optB88-vdW predicts that a neutral arsenic vacancy (V_{As}) in MnRbAs (P4/nmm, tetragonal) (24-atom cell, from the pure elements) (remark: doubtful: it includes the strain energy of another functional's geometry) has a formation energy of 3.00 eV. HSE06+D3(BJ) gives a substitutional tellurium impurity at the sulfur site (Te_{S}) (site 1 of 3) in Sn3HfS4Se4 (P1, triclinic) (1 in 12) a calculated widest gap near the Fermi level of 0.867 eV and a calculated gap between filled and empty levels of 0.867 eV. vdW-DF3-opt2 gives the (100) Zn2Zr4S surface (C2/m, monoclinic) (13.3 Å film) a work function of 3.94 eV. LDA gives ordered In0.25Al0.75As0.75Sb0.25 (P3m1, trigonal) (remark: doubtful: it includes the strain energy of another functional's geometry) a formation energy of -0.31 eV per atom. HSE06 predicts that a substitutional carbon impurity at the nitrogen site (C_{N}) (site 6 of 8) in ZnN6 (C2, monoclinic) (2.08% C) has a calculated widest gap near the Fermi level of 2.632 eV, a calculated gap between filled and empty levels of 2.538 eV, a net spin moment of the cell of 1 μB and a largest spin moment on one atom of 0.353 μB. vdW-DF-cx gives Ta2Se (P4/nmm, tetragonal) a density of states within about 0.4 eV of the Fermi level of 0.573 states/eV per atom. r²SCAN predicts that a neutral platinum self-interstitial (Pt_{i}) in Pt3ScLa2Si4 (P-4m2, tetragonal) (30-atom cell) has a density of states within about 0.4 eV of the Fermi level of 0.387 states/eV per atom. PBEsol predicts that Cu3Ba2O5 (Immm, orthorhombic) (remark: without LO-TO splitting) has a highest zone-center phonon frequency of 524 cm⁻¹. LDA predicts that the (100) AlCu2Ni surface (I-4m2, tetragonal) (7.2 Å film) has a surface energy of 2.41 J/m². r²SCAN predicts that PbThBr6 (P-31c, trigonal) (remark: doubtful) has a mean electron effective mass of 1.46 electron masses. HSE06+D3(BJ) predicts that a 2D sheet of InGeTe (R-3m, rhombohedral) (1 layer) has a calculated smallest direct gap of 0.805 eV. r²SCAN gives a substitutional copper impurity at the zinc site (Cu_{Zn}) (6-fold site) in Zn2NiO4 (Imma, orthorhombic) (1 in 8) a density of states within about 0.4 eV of the Fermi level of 0.336 states/eV per atom. PBEsol+DMFT predicts that the (100) CuRbFCl2 surface (I4/mcm, tetragonal) (7.3 Å film) has a largest lasting moment of a d shell in the paramagnet of 0.887 μB and a largest instantaneous moment of a d shell of 0.950 μB. BEEF-vdW gives Ni5CoV2 (I4/mmm, tetragonal) (remark: doubtful: it includes the strain energy of another functional's geometry) an energy of mixing from VCo3 and VNi3 in the Pm-3m structure of -17.74 meV/atom. sX-LDA gives the (10-10) ordered MgSe0.5Te0.5 surface (R-3m, rhombohedral) (10.4 Å film) an ionization potential of 4.76 eV. r²SCAN gives Sn substituting for Ga in Mg2Cu3Ga (P63/mmc) (1 in 6) a density of states within about 0.4 eV of the Fermi level of 0.248 states/eV per atom. BEEF-vdW gives a substitutional boron impurity at the silicon site (B_{Si}) (next to 1 Ge, 2 Si and 1 Sn) in ordered Si0.5Ge0.375Sn0.125 (Cmm2, orthorhombic) (1 in 16) (remark: doubtful: it includes the strain energy of another functional's geometry) a substitution energy of 0.73 eV. LDA gives neutral molybdenum on the tellurium site (Mo_{Te}) (site 5 of 6) in ordered W0.25Mo0.75Se0.5Te1.5 (Cm, monoclinic) (24-atom cell, from the pure elements) (remark: doubtful: it includes the strain energy of another functional's geometry) a formation energy of 4.20 eV. MGGAC gives GaCo3 (I4/mmm, tetragonal) a density of states within about 0.2 eV of the Fermi level of 0.534 states/eV per atom, a mean Fermi velocity of 3.580 10⁵ m/s, a spin polarisation near the Fermi level of -34.98 % and a largest spin moment on one atom of 1.663 μB. TM gives neutral phosphorus on the aluminum site (P_{Al}) (3-fold site) in Al2B2P3Sb (R3m, rhombohedral) (32-atom cell, from the pure elements) (remark: doubtful: it includes the strain energy of another functional's geometry) a formation energy of 2.29 eV. r²SCAN gives the (100) Zn2Rh2Ba surface (I4/mmm, tetragonal) (6.7 Å film) a mean distance to the nearest neighbour of 2.611 Å, a distance between the film's outermost nuclei of 4.732 Å and a shortest distance between two atoms of 2.401 Å. r²SCAN predicts that In substituting for Sn in PtNi5Sn2 (I4/mmm) (1 in 8) has a substitution energy of 0.26 eV. HSE06 gives a substitutional tantalum impurity at the vanadium site (Ta_{V}) (site 3 of 5) in RuV11 (C2/m, monoclinic) (1 in 22) a density of states within about 0.4 eV of the Fermi level of 0.946 states/eV per atom. PBEsol gives the (110) ZnTi2O surface (Cmcm, orthorhombic) (8.7 Å film) a density of states within about 0.2 eV of the Fermi level of 0.720 states/eV per atom. PBEsol predicts that neutral gold on the silver site (Au_{Ag}) in Ag2Au10Ca (P-1, triclinic) (26-atom cell) has a density of states within about 0.4 eV of the Fermi level of 0.254 states/eV per atom. optB86b-vdW predicts that a substitutional arsenic impurity at the sulfur site (As_{S}) in Al2BaS2Se2 (Cccm, orthorhombic) (1 in 8) has a net spin moment of the cell of 1.001 μB and a largest spin moment on one atom of 0.319 μB. r²SCAN gives the (010) Co2FeB surface (Pnma, orthorhombic) (6.5 Å film) a calculated band gap of 0.00 eV. r²SCAN+D3(BJ)-ATM gives a neutral gallium vacancy (V_{Ga}) in ordered In0.75Ga0.25Sb (I-42m, tetragonal) (40-atom cell, from the pure elements) (remark: doubtful) a formation energy of 2.37 eV. r²SCAN predicts that the (010) RhMnP surface (Pnma, orthorhombic) (5.4 Å film) has a net magnetic moment of 1.34 μB per atom. r²SCAN+SOC predicts that AlGa4Co (I4/mcm, tetragonal) has a density of states within about 0.4 eV of the Fermi level of 0.369 states/eV per atom. r²SCAN-L gives a substitutional lead impurity at the gallium site (Pb_{Ga}) (5-fold site) in ordered CaZn2Ga1.5Al0.5 (C222, orthorhombic) (1 in 9) (remark: doubtful: it includes the strain energy of another functional's geometry) a substitution energy of 0.66 eV. r²SCAN gives a substitutional vanadium impurity at the titanium site (next to 8 Al, 1 Ta and 3 Ti) in Al6TaTi5 (Cmmm, orthorhombic) (1 in 15) a density of states within about 0.4 eV of the Fermi level of 0.695 states/eV per atom.